Simulation summary

ωB97M(2)//PBE0-D3(BJ) gives the gas-phase reaction AlMe2(NHEt) → AlMe2(NH2) + C2H4 (remark: not checked against measurements) a reaction enthalpy at 298 K of 63.8 kJ/mol.